DFT results

r2SCAN gives C diffusion along the bcc W Σ5[001](210) STGB (remark: this method missed its lab check) a segregation energy, E$_{seg}$, with respect to the most stable bulk site in W (negative for attraction) of -2.87 eV.
RPBE gives Si diffusion along the coherent interface of W(001) with TiN(001) (matched at 1:1 surface cells, rotated by 0°, TiN strained by 5.9% and 5.9%) (remark: the same calculation in r2SCAN missed its lab check; an idealized interface) a segregation energy, E$_{seg}$, with respect to the most stable bulk site in W (negative for attraction) of -0.22 eV.